Calculated properties

Crystal	Functional	Shortest distance across the interface [Å]
Fm-3m Rh(111) on I-42d SiO2(100)	r2SCAN+rVV10	2.08